## W2C in P-31m, O trapped at a vacancy of W, O next to 3 W and 1 C
r2SCAN+rVV10 on rescaled r2SCAN geometries results
remark: not checked against measurements
Eb of interstitial O to the vacancy (no ZPE, Eb > 0 for attraction): 1.38 eV
vacancy trap binding energy for the oxygen interstitial (attraction positive, r2SCAN ZPVE included): 1.39 eV

## hydroxylated monoclinic HfO2(-111), with 2.3 terminal OH and 2.3 bridging OH per nm², band of the Hf-O stretch of OH bonded to Hf (mixed with the torsion of OH bonded to Hf; one mode per cell) at the reacting site before the step O-H* + GaEt3 → O-GaEt2* + C2H6, 1.3 nm² cell
r2SCAN+rVV10 results
mean bond distance of the stretching bonds: 2.037 angstrom
longitudinal Cartesian force constant between the bonded atoms: 12.6 eV/Å²
weight of the assigned motion in the band: 75 %

## reaction of [Co(H₂O)₆]²⁺ with C₅HF₆O₂⁻ in water to give [Co(C₅HF₆O₂)(H₂O)₄]⁺ and 2 H₂O, ligand, in any protonation state: hexafluoroacetylacetonate
ωB97M-V/SMD//B3LYP-D4 with 12 explicit outer waters results
remark: this method missed its lab check; the method's mean absolute error on like measurements is 2.5 log units
base-10 logarithm of the binding constant K at 25 °C: 5.7
standard Gibbs energy of reaction (ΔrG°) at 25 °C: -32.3 kJ mol⁻¹

## isolated Cr adatom on single-layer hexagonal BN
r2SCAN+rVV10 results
remark: this method missed its lab check on barriers; the search for paths was incomplete
ΔE_hop, easy direction: 0.022 eV

## amorphous In-Zn oxide (In:Zn = 5:1), O atom (bonded to 3 In and 1 Zn at 2.15 to 2.22 Å), defect-free, quenched sample 6
LAK on r2SCAN geometries results
remark: such values missed their lab check; a learned potential made the glass
¹⁷O quadrupolar coupling constant C_Q: 0.98 MHz

## α-Al2O3 in R-3c, C on Al's site next to C on Al's site, charge +3, spin 1/2, about C1 symmetry, nucleus: Al with 5 O at 1.82 to 1.99 Å, 1.99 Å from the atom with the most spin
r2SCAN on HSE06 geometries results
remark: the isotropic part lacks core polarization
²⁷Al Fermi contact coupling A_iso: -12.9 MHz
axial part b of the aluminum-27 hyperfine interaction (A∥ = A_iso + 2b): 0.76 MHz

## amorphous In-Ga-Zn oxide (In:Ga:Zn = 1:4:1), Ga atom (with a share of the trapped electrons; neighbours O at 1.88, 1.94 and 1.96 Å; nearest metal Ga at 2.59 Å; 1.41 Å from the defect) at an O vacancy (charge 0; the missing O was bonded to 3 Ga and 1 Zn; nearest metals Ga at 1.4 Å, Ga at 1.8 Å, Ga at 2.4 Å, Zn at 2.5 Å and Ga at 3.7 Å)
DFT (r2SCAN) results
remark: such values missed their lab check; a learned potential made the glass
⁷¹Ga quadrupole coupling C_Q (eQV_zz/h): 23.9 MHz
asymmetry parameter of the nuclear quadrupole interaction: 0.68

## intermetallic AuAl₂ in Fm3̄m, #225, B interstitial, energetically preferred site, relative to α-B (rhombohedral)
PBEsol on rescaled r2SCAN geometries results
remark: not checked against measurements; the lowest interstitial has a host atom off its site, which may take a high barrier to reach
energy of solution ΔE_sol (ZPE not included): 2.64 eV

## Zn2SnO4 (P4122) with In on 6.25% of the Zn sites (1.5×10²¹ cm⁻³), periodic array of neutral dopants, site beside 6 O, at the undoped r2SCAN lattice, site symmetry 2, no spin-orbit coupling
HSE06 on r2SCAN geometries results
remark: not checked against measurements; another form is close in energy, and other methods may prefer it
energy shift upon doping of the lowest component of the split valence band maximum: -0.224 eV
spectral weight carried by the lowest component of the split valence band maximum: 15 %
doping-induced shift of the second-lowest sublevel of the split valence band edge: -0.050 eV
spectral weight w of the second-lowest-lying state split from the VB edge: 51 %
shift of the third-lowest valence-band-edge sublevel upon doping: 0.007 eV
spectral weight of the third-lowest level of the split top of the valence band: 27 %

## transition state of the gas-phase protolysis Mo((CH3)3CN)2Cl2 + CH3OH → Mo((CH3)3CN)2(CH3O)Cl + HCl, on the singlet surface
ωB97X-D3(BJ) results
r_H–Cl (forming bond): 1.45 angstrom
Mayer bond index for the forming H-Cl bond: 0.66

## In₂O₃ in the amorphous phase, O atom (bonded to 3 In; 2.57 Å from the defect) at interstitial H (charge -1; as H on metal; nearest metals In at 1.9 Å, In at 2.0 Å, In at 2.8 Å, In at 3.0 Å and In at 3.3 Å)
HSE06 on r2SCAN geometries results
remark: such values missed their lab check; a learned potential made the glass; usually not the lowest form at this charge
¹⁷O quadrupolar coupling constant C_Q: 4.36 MHz

## a single Ta adatom at a B step (with a triangular microfacet) of Mg(0001)
transition-state theory on PBEsol with r2SCAN+rVV10's prefactor results
remark: the same calculation in r2SCAN+rVV10 missed its lab check on barriers
intralayer hop rate per path on the terrace, 25 °C: 5.7e+09 s⁻¹
intralayer hop rate per path on the terrace, 100 °C: 1.7e+10 s⁻¹
intralayer hop rate per path on the terrace, 250 °C: 5.9e+10 s⁻¹

## Ga₂O₃ in the amorphous phase, O atom (bonded to 3 Ga; 2.50 Å from the defect) at an O vacancy with one H 2.4 Å away (charge -1; as H on metal; the missing O was bonded to 4 Ga; the metals nearest to the vacant site are Ga at 1.2 Å, Ga at 1.5 Å, Ga at 3.2 Å, Ga at 3.4 Å and Ga at 3.4 Å)
DFT (r2SCAN) results
remark: not checked against measurements; a learned potential made the glass; metals trap two of the electrons; without the cell's charged background, about 0.2 eV higher per unit of positive charge; with the core hole its sign may differ
O 1s binding energy shift in the initial-state approximation, relative to the O mean in the pristine film: 0.19 eV
ΔEB(O 1s, initial state) with respect to the same site in the defect-free cell: 0.19 eV

## Ti on the Al site at the CSL interface between Al-terminated θ-CuAl₂(001) and O-terminated α-quartz SiO₂(0001), energetically preferred site, 1.08 nm² of interface per solute atom, 3:5 surface cells matched at 15°, mismatch strain of 3.5% and -0.4% taken up by SiO₂
DFT (r2SCAN) results
remark: an idealized interface, with no sites tried inside the SiO2; the partner has distorted
closest Ti-Cu separation at the solute atom: 2.61 angstrom
closest Ti-Al separation at the solute atom: 2.70 angstrom
m_Hirshfeld of the Ti solute: 0.00 Bohr magnetons
titanium solute atomic volume from Voronoi analysis: 15.9 Å³

## zinc blende GaP, Bi substitutional on P
DFT (r2SCAN) results
Bader charge of the Bi atom in charge state 0: -0.41 e

## clean rutile GeO₂ (110) surface, ordered monolayer of the amine C6H7N (R-NH2 → RNH2*, R = phenyl), Γ = 3.74 molecules nm⁻², 2/cell
r2SCAN+rVV10 on rev-vdW-DF2 geometries results
remark: this kind of calculation missed its lab check; sensitive to the slab's thickness; such changes were mostly too negative; not every molecule is bonded to the surface
ΔWF upon coating (vacuum-level offset, band bending not included): -2.89 eV

## S vacancy near the interface between amorphous SiO₂ and monolayer MoS₂, SiO₂ on top, 1.5 Å into monolayer MoS₂ from interface 1, site bonded to 3 Mo
HSE06+D3(BJ) results
remark: one site in one model; a broken-symmetry spin state
integrated spin density in charge state -1: 1 Bohr magnetons
minimum molybdenum–molybdenum separation across the vacancy in the -1 charge state: 3.09 angstrom
Hirshfeld spin on the main spin-bearing atom, Mo, q = -1: 0.64 Bohr magnetons

## In-Ga-O in the amorphous phase (In:Ga at. ratio 2:1), O atom (bonded to 3 In and 1 Ga; 3.32 Å from the defect) at an O vacancy with one H 2.6 Å away (charge -1; as H on metal; the missing O was bonded to 2 In and 1 Ga; the metals nearest to the vacant site are In at 1.4 Å, In at 1.9 Å, Ga at 2.2 Å, In at 3.4 Å and In at 3.4 Å)
DFT (r2SCAN) results
remark: not checked against measurements; a learned potential made the glass; metals trap two of the electrons, and in HSE06 such forms are almost never as stable as charge +1; without the cell's charged background, about 0.2 eV higher per unit of positive charge; with the core hole its sign may differ
O 1s binding energy shift in the initial-state approximation, relative to the O mean in the pristine film: 0.46 eV
ΔEB(O 1s, initial state) with respect to the same site in the defect-free cell: 0.27 eV

## 4H-SiC in P6₃mc, #186, C on the Si site next to a S substitutional on C, 4H polytype, charge +1, spin 1/2, on the hexagonal site of C and the quasi-cubic site of Si, about Cs symmetry, nucleus: Si with 4 C at 1.87 to 1.95 Å, 3.06 Å from the atom with the most spin, mean of 2 alike
DD-PBE0 on HSE06 geometries results
remark: the isotropic part lacks core polarization
isotropic hyperfine constant a(²⁹Si): -19.6 MHz
anisotropic HF interaction constant b for ²⁹Si (defined by A∥ = a + 2b): -1.77 MHz

## amorphous InGaZnO_x (In/Ga/Zn molar ratio 1/1/4), Zn atom (bonded to 4 O; 3.29 Å from the defect) at interstitial H (charge -1; as a hydroxyl; nearest metals Zn at 2.5 Å, Zn at 2.5 Å, Zn at 2.5 Å, Zn at 2.8 Å and Ga at 3.2 Å)
DFT (r2SCAN) results
remark: not checked against measurements; a learned potential made the glass; it may ionize in a larger cell; metals trap two of the electrons, and in HSE06 such forms are almost never as stable as charge +1; without the cell's charged background, about 0.2 eV higher per unit of positive charge; with the core hole its sign may differ
Zn 1s binding energy shift in the initial-state approximation, relative to the Zn mean in the pristine film: -0.06 eV
ΔEB(Zn 1s, initial state) with respect to the same site in the defect-free cell: 0.13 eV

## tantalum aluminum carbide Ta₂AlC in P6₃/mmc, #194, Cl at a vacancy trap on the Al sublattice, chlorine with 3 Ta in its first coordination shell
RPBE on rescaled r2SCAN geometries results
remark: not checked against measurements
Eb of interstitial Cl to the vacancy (no ZPE, Eb > 0 for attraction): 2.46 eV
vacancy trap binding energy for the chlorine interstitial (attraction positive, r2SCAN ZPVE included): 2.46 eV

## LaCl₃ (101̄0), reaction La(tfac)* + Cl* + Htfac(g) → La(tfac)2* + HCl(g) (tfac = trifluoroacetylacetonate) at a top La atom (originally bonded to 8 Cl), 1.96 nm^2 surface supercell
rev-vdW-DF2//r2SCAN+rVV10 results
remark: not checked against measurements
reaction energy ΔE for taking up the ligand: -0.15 eV

## a shorted capacitor of polar (Pca21) Hf0.5Zr0.5O2 (001) between Ti-ended TiN(111) electrodes, 8 cation planes thick, ordered alloy, rock-salt TiN strained to fit the film, abrupt single-domain model, polarization counted from cubic fluorite, with Al in place of the metal of the electrode's first plane at its top interface, at the top electrode
PBEsol on r2SCAN+rVV10 geometries results
remark: the same calculation in r2SCAN+rVV10 missed its lab check; electrons in the film probably pin an interface's barrier; includes any change in the interface's bonding
Φn(P away from electrode) − Φn(P toward electrode): 0.42 eV

## N/Cu(111) at a coverage of 6.1 atoms/nm², recoil ejection of N from the surface, individual trajectory of nitrogen recoiling perpendicularly outward from 0.16 Å below the slab's highest atom, initial kinetic energy 6.124 eV, 4 N–Cu bonds to the surface, 0 K, 0.66 nm² cell
r2SCAN molecular dynamics results
kinetic energy of N along the surface normal at t = 86.74 fs: 0.35 eV
kinetic energy of N along the surface normal at t = 109.2 fs: 0.31 eV